Calculated properties

Calculations on (SeCl3)(AsF6) (P21/c, no. 14) with r2SCAN+rVV10 yield an As-site V_zz of -0.44 ×10²¹ V/m², an arsenic electric field gradient (EFG) asymmetry parameter of 0.16, an As quadrupolar coupling magnitude of 3.32 MHz, a highest-frequency As NQR line of 1.67 MHz, a Se-site V_zz of -26.5 ×10²¹ V/m² and a selenium electric field gradient (EFG) asymmetry parameter of 0.04.

Calculations on Rh2SbTe3 (Pm, no. 6) with DFT-r2SCAN yield a Sb-site V_zz of 28.7 ×10²¹ V/m², an antimony electric field gradient (EFG) asymmetry parameter of 0.15, a Sb quadrupolar coupling magnitude of 377 MHz and a highest-frequency Sb NQR line of 113 MHz.

Calculations on BaTi2As2 (barium titanium arsenide) (I4/mmm, no. 139) with DFT-r2SCAN yield a Ba-site V_zz of -9.87 ×10²¹ V/m², a barium electric field gradient (EFG) asymmetry parameter of 0.01, a Ba quadrupolar coupling magnitude of 56.3 MHz, a highest-frequency Ba NQR line of 28.2 MHz, a Ti-site V_zz of 4.49 ×10²¹ V/m² and a titanium electric field gradient (EFG) asymmetry parameter of 0.03.

Calculations on the Ba-Ag-Ga compound BaAg5Ga7 (Imm2, no. 44) with DFT-r2SCAN yield a Ba-site V_zz of 3.27 ×10²¹ V/m², a barium electric field gradient (EFG) asymmetry parameter of 0.16, a Ba quadrupolar coupling magnitude of 18.7 MHz and a highest-frequency Ba NQR line of 9.38 MHz.

Calculations on NaICl4 (C2/c, no. 15) with r2SCAN+rVV10 yield a Na-site V_zz of -0.35 ×10²¹ V/m², a sodium electric field gradient (EFG) asymmetry parameter of 0.25, a Na quadrupolar coupling magnitude of 0.877 MHz, a highest-frequency Na NQR line of 0.443 MHz, an I-site V_zz of -178 ×10²¹ V/m² and an iodine electric field gradient (EFG) asymmetry parameter of 0.00.

With r2SCAN+rVV10, we obtain for Zn(HF)2(AsF6)2 (P-1, no. 2) a Zn-site V_zz of -2.36 ×10²¹ V/m², a zinc electric field gradient (EFG) asymmetry parameter of 0.62, a Zn quadrupolar coupling magnitude of 6.98 MHz, a highest-frequency Zn NQR line of 1.97 MHz, an As-site V_zz of 2.92 ×10²¹ V/m² and an arsenic electric field gradient (EFG) asymmetry parameter of 0.62.

With r2SCAN+rVV10, we obtain for C10H13NO4 (P-1, no. 2) a N-site V_zz of -6.96 ×10²¹ V/m², a nitrogen electric field gradient (EFG) asymmetry parameter of 0.36, a N quadrupolar coupling magnitude of 3.44 MHz and a highest-frequency N NQR line of 2.89 MHz.

With r2SCAN+rVV10, we obtain for AgInTeS (I212121, no. 24) a Te-site V_zz of -24.8 ×10²¹ V/m², a tellurium electric field gradient (EFG) asymmetry parameter of 0.86, a S-site V_zz of -8.40 ×10²¹ V/m², a sulfur electric field gradient (EFG) asymmetry parameter of 0.45, a S quadrupolar coupling magnitude of 14.1 MHz and a highest-frequency S NQR line of 7.29 MHz.

Calculations on MnIrPtAl (I-4m2) with DFT-r2SCAN yield a Mn-site V_zz of -1.38 ×10²¹ V/m², a manganese electric field gradient (EFG) asymmetry parameter of 0.00, a Mn quadrupolar coupling magnitude of 11.0 MHz, a highest-frequency Mn NQR line of 3.31 MHz, an Al-site V_zz of -0.17 ×10²¹ V/m² and an aluminum electric field gradient (EFG) asymmetry parameter of 0.00.

Calculations on the La-Ru-Al compound LaRuAl4 (Pmma, no. 51) with DFT-r2SCAN yield a La-site V_zz of 7.35 ×10²¹ V/m², a lanthanum electric field gradient (EFG) asymmetry parameter of 0.56, a La quadrupolar coupling magnitude of 36.6 MHz, a highest-frequency La NQR line of 7.58 MHz, a Ru-site V_zz of -2.90 ×10²¹ V/m² and a ruthenium electric field gradient (EFG) asymmetry parameter of 0.55.

With DFT-r2SCAN, we obtain for ThRuAsN (P4/nmm, no. 129) a Th-site V_zz of 16.5 ×10²¹ V/m², a thorium electric field gradient (EFG) asymmetry parameter of 0.00, a Th quadrupolar coupling magnitude of 1237 MHz, a highest-frequency Th NQR line of 371 MHz, a Ru-site V_zz of 4.38 ×10²¹ V/m² and a ruthenium electric field gradient (EFG) asymmetry parameter of 0.00.

Calculations on Cu3Cr4O12 (copper chromium oxide) (Im-3, no. 204) with r2SCAN+U yield a Cu-site V_zz of -13.8 ×10²¹ V/m², a copper electric field gradient (EFG) asymmetry parameter of 0.09, a Cu quadrupolar coupling magnitude of 73.3 MHz, a highest-frequency Cu NQR line of 36.7 MHz, a Cr-site V_zz of 4.12 ×10²¹ V/m² and a chromium electric field gradient (EFG) asymmetry parameter of 0.82.

Calculations on C3H8N2O6Zn (P212121) with r2SCAN+rVV10 yield a Zn-site V_zz of 1.72 ×10²¹ V/m², a zinc electric field gradient (EFG) asymmetry parameter of 0.14, a Zn quadrupolar coupling magnitude of 5.08 MHz and a highest-frequency Zn NQR line of 1.52 MHz.

Calculations on the La-Fe compound La5Fe2 (C2/c, no. 15) with DFT-r2SCAN yield a Fe-site V_zz of 3.78 ×10²¹ V/m² and an iron electric field gradient (EFG) asymmetry parameter of 0.29.

With DFT-r2SCAN, we obtain for the Sr-Ag-Al compound Sr3Ag2Al4 (C2/m, no. 12) an Ag-site V_zz of 7.53 ×10²¹ V/m² and a silver electric field gradient (EFG) asymmetry parameter of 0.96.

With DFT-r2SCAN, we obtain for the Pd-Pt-Ag compound PdPtAg14 (Amm2, no. 38) a Pd-site V_zz of -3.29 ×10²¹ V/m², a palladium electric field gradient (EFG) asymmetry parameter of 0.34, a Pd quadrupolar coupling magnitude of 52.5 MHz and a highest-frequency Pd NQR line of 15.4 MHz.